* trigonal NaCaScF₆ in P3: PBEsol (remark: without LO-TO splitting) highest-frequency Γ mode without LO–TO splitting 443 cm^-1
* trigonal HfMoSe₃Te in P3m1: rVV10 (remark: without LO-TO splitting) highest-frequency Γ mode without LO–TO splitting 307 cm^-1